Within DFT-r2SCAN, Mg4Ag2Ga (space group R-3m, no. 166) is found to have a plasma energy of 6.54 eV, a square root of the mean-square Fermi velocity of 10.0 ×10⁵ m/s, a ρλ of 12.0 ×10⁻¹⁶ Ω m², a lowest plasma frequency ω_p of 6.06 eV, a max. plasma freq. of 6.77 eV and a best-axis ρλ of 11.3 ×10⁻¹⁶ Ω m². Y6Ni2Cu (space group Immm, no. 71) was studied in DFT-r2SCAN, where its plasma energy equals 1.66 eV, its square root of the mean-square Fermi velocity equals 1.75 ×10⁵ m/s, its ρλ equals 34.9 ×10⁻¹⁶ Ω m², its lowest plasma frequency ω_p equals 1.20 eV, its max. plasma freq. equals 1.87 eV and its best-axis ρλ equals 28.6 ×10⁻¹⁶ Ω m². Within DFT-r2SCAN, Ba2PtAgZn (space group P2_1/m, no. 11) is found to have a plasma energy of 2.61 eV, a square root of the mean-square Fermi velocity of 3.53 ×10⁵ m/s, a ρλ of 28.1 ×10⁻¹⁶ Ω m², a lowest plasma frequency ω_p of 1.88 eV, a max. plasma freq. of 3.18 eV and a best-axis ρλ of 20.1 ×10⁻¹⁶ Ω m². Within DFT-r2SCAN, BaCu4As3 (space group P4/mmm, no. 123) is found to have a plasma energy of 4.35 eV, a square root of the mean-square Fermi velocity of 5.86 ×10⁵ m/s, a ρλ of 15.6 ×10⁻¹⁶ Ω m², a lowest plasma frequency ω_p of 3.25 eV, a max. plasma freq. of 4.81 eV and a best-axis ρλ of 13.0 ×10⁻¹⁶ Ω m². GdScGe (space group I4/mmm, no. 139) was studied in DFT-r2SCAN, where its plasma energy equals 2.22 eV, its square root of the mean-square Fermi velocity equals 3.15 ×10⁵ m/s, its ρλ equals 34.2 ×10⁻¹⁶ Ω m², its lowest plasma frequency ω_p equals 1.50 eV, its max. plasma freq. equals 2.50 eV and its best-axis ρλ equals 27.1 ×10⁻¹⁶ Ω m². Sr3Au2In3 (space group Cmcm, no. 63) was studied in DFT-r2SCAN, where its plasma energy equals 2.98 eV, its square root of the mean-square Fermi velocity equals 3.73 ×10⁵ m/s, its ρλ equals 23.8 ×10⁻¹⁶ Ω m², its lowest plasma frequency ω_p equals 2.15 eV, its max. plasma freq. equals 3.61 eV and its best-axis ρλ equals 17.6 ×10⁻¹⁶ Ω m². Within DFT-r2SCAN, LiAc2Pt4Si3 (space group P-4m2) is found to have a plasma energy of 3.87 eV, a square root of the mean-square Fermi velocity of 4.56 ×10⁵ m/s, a ρλ of 17.5 ×10⁻¹⁶ Ω m², a lowest plasma frequency ω_p of 2.65 eV, a max. plasma freq. of 4.35 eV and a best-axis ρλ of 14.2 ×10⁻¹⁶ Ω m². Y4Co7Si6 (space group Im-3m, no. 229) was studied in DFT-r2SCAN, where its plasma energy equals 2.22 eV, its square root of the mean-square Fermi velocity equals 2.17 ×10⁵ m/s, its ρλ equals 23.1 ×10⁻¹⁶ Ω m² and its spin polarization of the current equals -4 %. Within DFT-r2SCAN, Mg8Ag2Al (space group Imm2, no. 44) is found to have a plasma energy of 5.43 eV, a square root of the mean-square Fermi velocity of 8.72 ×10⁵ m/s, a ρλ of 15.4 ×10⁻¹⁶ Ω m², a lowest plasma frequency ω_p of 4.84 eV, a max. plasma freq. of 6.07 eV and a best-axis ρλ of 12.8 ×10⁻¹⁶ Ω m². Within DFT-r2SCAN, Ca3LaZn8 (space group R3m, no. 160) is found to have a plasma energy of 4.14 eV, a square root of the mean-square Fermi velocity of 5.21 ×10⁵ m/s, a ρλ of 15.8 ×10⁻¹⁶ Ω m², a lowest plasma frequency ω_p of 3.79 eV, a max. plasma freq. of 4.30 eV and a best-axis ρλ of 14.5 ×10⁻¹⁶ Ω m². PdPtCuIn (space group Pmmm) was studied in DFT-r2SCAN, where its plasma energy equals 5.11 eV, its square root of the mean-square Fermi velocity equals 8.47 ×10⁵ m/s, its ρλ equals 17.1 ×10⁻¹⁶ Ω m², its lowest plasma frequency ω_p equals 4.21 eV, its max. plasma freq. equals 6.23 eV and its best-axis ρλ equals 11.9 ×10⁻¹⁶ Ω m². Within DFT-r2SCAN, Ba3SrIr2O9 (space group P-3m1) is found to have a plasma energy of 1.83 eV, a square root of the mean-square Fermi velocity of 3.43 ×10⁵ m/s, a ρλ of 50.5 ×10⁻¹⁶ Ω m², a lowest plasma frequency ω_p of 0.82 eV, a max. plasma freq. of 2.17 eV and a best-axis ρλ of 36.2 ×10⁻¹⁶ Ω m². BaIr2GaAs (space group I4mm) was studied in DFT-r2SCAN, where its plasma energy equals 3.00 eV, its square root of the mean-square Fermi velocity equals 5.96 ×10⁵ m/s, its ρλ equals 33.2 ×10⁻¹⁶ Ω m², its lowest plasma frequency ω_p equals 2.59 eV, its max. plasma freq. equals 3.69 eV and its best-axis ρλ equals 24.9 ×10⁻¹⁶ Ω m². Within DFT-r2SCAN, Y2Ni6SiB (space group R-3m, no. 166) is found to have a plasma energy of 2.52 eV, a square root of the mean-square Fermi velocity of 2.09 ×10⁵ m/s, a ρλ of 18.4 ×10⁻¹⁶ Ω m², a lowest plasma frequency ω_p of 2.41 eV, a max. plasma freq. of 2.57 eV and a best-axis ρλ of 16.9 ×10⁻¹⁶ Ω m². Within DFT-r2SCAN, Li2Mg2NiIrSn2 (space group P-4m2, no. 115) is found to have a plasma energy of 5.52 eV, a square root of the mean-square Fermi velocity of 7.27 ×10⁵ m/s, a ρλ of 12.1 ×10⁻¹⁶ Ω m², a lowest plasma frequency ω_p of 4.87 eV, a max. plasma freq. of 5.81 eV and a best-axis ρλ of 10.9 ×10⁻¹⁶ Ω m². Within DFT-r2SCAN, Ti5SiSb2 (space group I4/mcm, no. 140) is found to have a plasma energy of 2.43 eV, a square root of the mean-square Fermi velocity of 2.19 ×10⁵ m/s, a ρλ of 20.3 ×10⁻¹⁶ Ω m², a lowest plasma frequency ω_p of 1.89 eV, a max. plasma freq. of 3.25 eV and a best-axis ρλ of 12.8 ×10⁻¹⁶ Ω m². Within DFT-r2SCAN, Ag3Au7Al2 (space group P-1) is found to have a plasma energy of 5.63 eV, a square root of the mean-square Fermi velocity of 8.98 ×10⁵ m/s, a ρλ of 14.6 ×10⁻¹⁶ Ω m², a lowest plasma frequency ω_p of 5.17 eV, a max. plasma freq. of 6.10 eV and a best-axis ρλ of 12.6 ×10⁻¹⁶ Ω m². SrMg8Pd4 (space group I4/mmm, no. 139) was studied in DFT-r2SCAN, where its plasma energy equals 5.07 eV, its square root of the mean-square Fermi velocity equals 6.89 ×10⁵ m/s, its ρλ equals 14.0 ×10⁻¹⁶ Ω m², its lowest plasma frequency ω_p equals 3.99 eV, its max. plasma freq. equals 5.53 eV and its best-axis ρλ equals 12.0 ×10⁻¹⁶ Ω m². Within r²SCAN+rVV10, Cs3Ag2CaCl9 (space group P-3m1) is found to have a plasma energy of 0.93 eV, a square root of the mean-square Fermi velocity of 1.83 ×10⁵ m/s, a ρλ of 114 ×10⁻¹⁶ Ω m², a lowest plasma frequency ω_p of 0.59 eV, a max. plasma freq. of 1.06 eV and a best-axis ρλ of 92.5 ×10⁻¹⁶ Ω m². Y8GeSi3Se4 (space group R-3m, no. 166) was studied in DFT-r2SCAN, where its plasma energy equals 1.93 eV, its square root of the mean-square Fermi velocity equals 5.09 ×10⁵ m/s, its ρλ equals 72.0 ×10⁻¹⁶ Ω m², its lowest plasma frequency ω_p equals 1.72 eV, its max. plasma freq. equals 2.02 eV and its best-axis ρλ equals 66.0 ×10⁻¹⁶ Ω m². SrCuAl (space group C2/m, no. 12) was studied in DFT-r2SCAN, where its plasma energy equals 3.68 eV, its square root of the mean-square Fermi velocity equals 5.09 ×10⁵ m/s, its ρλ equals 20.0 ×10⁻¹⁶ Ω m², its lowest plasma frequency ω_p equals 2.71 eV, its max. plasma freq. equals 4.27 eV and its best-axis ρλ equals 15.4 ×10⁻¹⁶ Ω m². Cr3Ga (space group Pm-3n, no. 223) was studied in DFT-r2SCAN, where its plasma energy equals 1.99 eV, its square root of the mean-square Fermi velocity equals 2.29 ×10⁵ m/s and its ρλ equals 30.2 ×10⁻¹⁶ Ω m². La6P2Te3Se (space group C2/m, no. 12) was studied in r²SCAN+rVV10, where its plasma energy equals 2.60 eV, its square root of the mean-square Fermi velocity equals 4.36 ×10⁵ m/s, its ρλ equals 33.7 ×10⁻¹⁶ Ω m², its lowest plasma frequency ω_p equals 2.11 eV, its max. plasma freq. equals 2.92 eV and its best-axis ρλ equals 27.7 ×10⁻¹⁶ Ω m². Sc3Rh3Ge2Si (space group P-62m, no. 189) was studied in DFT-r2SCAN, where its plasma energy equals 4.17 eV, its square root of the mean-square Fermi velocity equals 5.65 ×10⁵ m/s, its ρλ equals 17.4 ×10⁻¹⁶ Ω m², its lowest plasma frequency ω_p equals 1.49 eV, its max. plasma freq. equals 6.91 eV and its best-axis ρλ equals 6.65 ×10⁻¹⁶ Ω m².